r2SCAN gives a vanadium substitutional on Ni in Al3Ni2 (P-3m1, no. 164) (rich limits from the elemental reference phases or the onset of spontaneous vacancy formation, neglecting secondary compound phases) (remark: not checked against measurements) a dissolution energy of V from bulk V (Ni-rich) of 2.69 eV and a dissolution energy of V from bulk V (Al-rich) of 1.09 eV.
r2SCAN predicts that vanadium trialuminide (I4/mmm, no. 139) (D0₂₂, uniaxial tension along [001], other stresses relaxed) (remark: run without spin, though a magnetic state lies lower at the highest stress) has a bond distance r_V–Al (bond with the largest elongation, ε_tensile = 12.5%) of 2.965 Å and a bond distance r_V–Al (bond with the largest elongation, ε_tensile = 15%) of 3.004 Å.
HSE06 ΔSCF on r2SCAN+rVV10 geometries gives an O atom (in CrHO3; bonded to Cr; one of 2 alike) of the adsorbed product of the step O-CrO2Cl* + H2O → O-CrO2(OH)* + HCl (earlier: CrO2Cl2 binds at O-H and loses Cl as HCl) on hydroxylated α-cristobalite SiO2(101) (single silanols, 4.9 OH/nm²) (surface coverage 0.61 nm⁻²) (remark: its lab check passed, but had no case like this; the product may have lower forms; less sure, as electrons probably drifted into a level that the hole pulls down) a BE(O 1s) relative to E_vac of the surface prior to adsorption (single-line experimental calibration) of 537.41 eV and a binding energy offset of the oxygen 1s photoemission peak from the substrate's own peak of -0.54 eV.
LAK on r2SCAN geometries gives Zn2SnO4 (P4122) doped to 3.1×10²¹ cm⁻³ with Ti on the Zn sublattice (12.5% of sites) (r2SCAN cell dimensions of the dopant-free crystal, periodic neutral dopants on 6-coordinate sites with O ligands, spin-orbit effects excluded) (remark: not checked against measurements; dopant states pin the Fermi level, so the carrier count is an estimate) a CBM shift upon doping, with host-core alignment of 0.003 eV, a retained spectral weight at the conduction band minimum (CBM) of 94 %, a titanium character of the conduction band edge of 2.1 % and a spin splitting at the bottom of the conduction band (E_minority − E_majority) of 0.034 eV.
r2SCAN+rVV10 on rev-vdW-DF2 geometries gives an ordered monolayer of the carboxylic acid C8H8O2 (R-COOH → RCOO* + ½ H2, R = benzyl) on bare Rh(111) (3.22 molecules per nm², 1 per cell) (remark: this kind of calculation missed its lab check; such changes were mostly too negative) a Φ_coated − Φ_uncoated of -1.17 eV.
harmonic transition-state theory on rev-vdW-DF2 predicts that the reaction Hf(cyclo[CCHCHCHCH])(N(CH3)2)3* → Hf(N(CH3)2)3* + cyclo[CCHCHCHCH]* on Hf/N-terminated HfN(100) (remark: this method missed its lab check on barriers; no saddle was found on the path) has a log10 kb (s⁻¹ per site, unit coverages) at 300 °C of 13.1.
r2SCAN+rVV10 predicts that the etch step (*N)2Si(OH)2 + H2O(g) → (*N)Si(OH)3 + *NH (H2O breaking the Si-N back bond, with a neighbouring group of the surface as the proton's relay; once the site has reacted with 1 H2O) on β-Si3N4(10-10) with NH2 and NH coverages of 4.5 and 4.5 nm⁻² (1.32 nm² slab model) has a ΔZPE‡ (relative to the adsorbed state) of -0.09 eV, a ΔE_ZPE of the transition state vs. separated reactants of -0.01 eV, a ZPE correction to the reactant adsorption energy of 0.08 eV and a ZPE correction to the reaction energy (separated reactants → product) of 0.11 eV.
PBEsol gives polar orthorhombic (Pca21) ZrO2 with Sc on 12.5% of the cation sites and Mo on 6.25% of the cation sites (stress-free, one quasi-random Zr26Sc4Mo2O64 cell, uniform polarization reversal through the tetragonal structure) (remark: not checked against measurements) a polarization switching barrier of 22.3 meV per formula unit, a total energy change on polarization reversal with the dopant configuration frozen of 1.7 meV per formula unit and a spontaneous polarization Ps (half the switched charge along c) of 49.9 μC/cm2.
LAK on r2SCAN geometries gives an H atom (of a hydroxyl; nearest O at 0.982 and 1.89 Å; its O has Ga at 1.87 Å (which has 4 O), Ga at 2.00 Å (5 O)) at interstitial H (charge -1; as a hydroxyl; nearest metals Ga at 2.3 Å, Ga at 2.4 Å, Ga at 2.6 Å, Ga at 3.0 Å and In at 3.3 Å) in amorphous In-Ga mixed oxide with a molar In-to-Ga ratio of 1:2 (remark: such values missed their lab check, which had only other elements; a learned potential made the glass; metals trap two of the electrons, and in HSE06 such forms are almost never as stable as charge +1) a C_Q (e²qQ/h) of ²H of 0.240 MHz and an electric field gradient asymmetry parameter of 0.11.
PBEsol ΔSCF on r2SCAN geometries gives an O atom (bonded to 2 Hf at 2.08 Å and 2 Mo at 2.27 to 2.41 Å; 2.4 Å from the defect's centre; 1.9 Å into the monoclinic HfO2(010) from the electrode's outer plane) at an O vacancy (4.3 Å into the monoclinic HfO2(010) from the electrode's outer plane) in a stack of Mo(110)/m-HfO2(010)/Mo(110) (+5.6 O/nm²) (remark: atoms' shifts narrowly missed their lab check; one small model of the interface; a lower structure may be missing; the shift's zero is unsure by a few tenths of an eV) an O 1s binding energy minus its mean over atoms 3 to 5.5 Å from the metal in monoclinic HfO2(010) without the defect of -0.16 eV, an initial-state term of ΔEB(O 1s) relative to the mean EB at 3–5.5 Å from the metal in defect-free monoclinic HfO2(010) of 0.53 eV and an O 1s final-state shift relative to the mean line of defect-free monoclinic HfO2(010) between 3 and 5.5 Å from the metal of -0.69 eV.
ωB97M-V/SMD//B3LYP-D4 with 12 explicit outer waters predicts that the dissociation of aqueous [Y(C5H7O2)(H2O)6]²⁺ into [Y(C5H7O2)(OH)(H2O)5]⁺ and H⁺ (ligand, in any protonation state: acetylacetonate) (remark: this method missed its lab check; the method's mean absolute error on like measurements is 1.6 log units) has an acid dissociation exponent at 25 °C of 7.6 and a standard molar Gibbs energy of reaction at 25 °C of 43.2 kJ/mol.
r2SCAN ΔSCF on r2SCAN+rVV10 geometries predicts that a C atom (bonded to H, 2 C and Mg; one of 4 alike) of intact adsorbed MgCp2 on bare GaN (10-10) substrate (surface coverage 1.01 nm⁻²) (remark: not checked against measurements; partly dissociated, with a bond stretched by over 18%) has a C 1s CLS (zero at C attached to H, 2 C and Mg in gas-phase Mg(Cp)2) of -0.25 eV, a carbon 1s initial-state core-level shift relative to C bonded to H, 2 C and Mg in gaseous MgCp2 of 1.29 eV and a final-state effect on the C 1s BE shift, referenced to C bonded to H, 2 C and Mg in the gas-phase MgCp2 molecule of -1.54 eV.
r2SCAN predicts that an ordered alloy with Te on 1 of 16 Si sites in Si (Fd-3m) (neutral Si15Te cell of symmetry R3m, in shear on (111) along [11-2], other stresses relaxed) (remark: the cell distorts with no load, and only one orientation of that was followed; a metastable form, as the cell has a lower one with no load) has an E_strain at shear strain γ = 1.4% of 0.5 meV/atom, an E_strain at shear strain γ = 3.5% of 3.0 meV/atom, an E_strain at shear strain γ = 7% of 11.5 meV/atom, an E_strain at shear strain γ = 8.8% of 17.6 meV/atom, an E_strain at shear strain γ = 9.6% of 21.0 meV/atom and an E_strain at shear strain γ = 10.1% of 22.7 meV/atom.
optB88-vdW//rev-vdW-DF2 gives the reaction H2* → 2 H* on Al-terminated Al3Ti(110) precovered with 21.4 H per nm² (lateral cell area: 1.4 nm²) (remark: not checked against measurements; the surface itself rearranges) an energy of reaction with all species adsorbed separately of 0.22 eV.
r2SCAN predicts that a Zr substitutional on Ga in zinc-blende gallium phosphide (net magnetization 0 μB (q = +1), 1 μB (q = 0)) (remark: this method missed its lab check) has a (0/1+) thermodynamic transition level above the valence band edge of 1.07 eV and a (0/1+) thermodynamic transition level below the conduction band edge of 0.77 eV.
rev-vdW-DF2 gives BH2 adsorbed on Ir(111) precovered with 2.5 Me-amd per nm² (1.61 nm² cell, Me-amd: N,N'-dimethylacetamidinate) a shortest adsorbate-to-substrate B–Ir bond distance of 2.05 Å, a shortest adsorbate-to-substrate H–Ir bond distance of 1.80 Å and a maximum B–H bond distance in the adsorbate of 1.35 Å.
RPBE on r2SCAN geometries gives the recoil ejection of O from the surface of fluorinated MgO(111), with 13.1 bridging F per nm² (O bonded to 6 Mg atoms of the slab and 2.18 Å lower than the highest atom, initial velocity along the outward normal, 0.91 nm² supercell, T = 0 K) (remark: not checked against measurements) a vertical dissociation energy for removing a neutral oxygen atom at fixed geometry of 9.21 eV.
LAK on r2SCAN geometries gives Sb-site-doped InSb (F-43m) with 9.0×10²⁰ C atoms per cm³ (6.25% of that sublattice) (non-SOC calculation, ordered array of charge-neutral dopants, undoped r2SCAN+rVV10 cell parameters) (remark: not checked against measurements) a VBM position above EF in the charged, jellium-compensated undoped cell with the same hole count of 0.303 eV.
harmonic transition-state theory on r2SCAN+rVV10//rev-vdW-DF2 gives decomposition of Si3H8* to SiH3SiH2* + SiH3* on t-WSi2(112) with Si termination and a precoverage of 14.5 F/nm² (lateral cell area: 1.24 nm²) (remark: the same calculation in rev-vdW-DF2 missed its lab check on clean surfaces' barriers; the surface itself rearranges; the layer rearranges into a lower form than its reference; the layer has a lower arrangement that the search missed; counts from the reactant's rearranged layer; may include a further rebuilding of the surface; a lower path may have been missed; only an estimate, as no saddle converged) a log10(k1/s⁻¹), forward step, T = 200 °C of -16.8, a log10(k1/s⁻¹), forward step, T = 300 °C of -12.0 and a log10(k1/s⁻¹), forward step, T = 400 °C of -8.7.
r2SCAN on r2SCAN+rVV10 geometries gives the reaction La-O + H2 → La-H + H-O of one molecule with one La-O bond in La2O3 in the amorphous state (attack at the La of one LaO5 unit, on a typical 2.31 Å bond whose leaving O is shared by 4 La at 98°, 103° and 124° to it) (remark: barely checked against measurements; a learned potential made the glass; other bonds change too; probably about 0.2 eV too low, to judge by coupled cluster on molecules; the search is unsure in glasses with a metal; the attacked bond doesn't fully break) an ETS (vs. free gas + empty glass) of 0.90 eV and a barrier to reaction from the molecule's energetically most favourable state beside the bond of 0.20 eV.
r2SCAN on HSE06 geometries gives Ge on Al's site next to Hf on Al's site in α-Al2O3 (R-3c) (charge -1, spin 1/2, about C3 symmetry, nucleus: Ge with 3 O at 2.01 Å, part of the defect and with the most spin) a ⁷³Ge quadrupolar coupling constant of 144 MHz and a site spin magnetisation (Voronoi-cell integration) of 0.441 electrons.
r2SCAN predicts that a Zn atom (bonded to 5 O; 3.87 Å from the defect) at an O vacancy (charge +2; the missing O was bonded to 1 Ga and 3 Zn; nearest metals Zn at 2.1 Å, Zn at 2.3 Å, Zn at 2.5 Å, Ga at 3.1 Å and Zn at 3.3 Å) in amorphous Ga-Zn mixed oxide with a molar Ga-to-Zn ratio of 1:2 (remark: such values missed their lab check; a learned potential made the glass; includes a lasting rearrangement of the glass; the sign means little, as η is near 1) has a ⁶⁷Zn NQCC (C_Q) of -23.4 MHz and an electric field gradient asymmetry parameter of 0.94.
CCSD(T) with measured sublimation enthalpies and rev-vdW-DF2's formation energy of the solid gives the reaction 5 MoO2Cl2(g) + 11/2 SiH3CH3(g) → Mo5Si3(s) + 5/2 SiCl4(g) + 11/2 CO(g) + 33/2 H2(g) + 9/4 O2(g) a ΔH_rxn(298 K) of 6.82 eV.
HSE06 on r2SCAN geometries predicts that interstitial B at the 90° Shockley partial in C (Fd-3m) (Burgers vector 1/6⟨112⟩, line along ⟨110⟩, glide plane (111), core structure: glide set, with the double-period reconstruction, one defect per 10.1 Å of line) (remark: not checked against measurements) has a thermodynamically stable defect charge state at the core, midgap Fermi level of 0.00 e, a stable q (bulk site, EF − EV = Eg/2) of -1 e, a +1/0 charge-state transition energy at the dislocation core, referenced to the bulk valence band edge of 1.09 eV, a 0/-2 charge-state transition energy at the dislocation core, referenced to the bulk valence band edge of 3.36 eV, a -2/-3 charge-state transition energy at the dislocation core, referenced to the bulk valence band edge of 4.57 eV and a bulk defect level (+1/0) above Ev of 1.15 eV.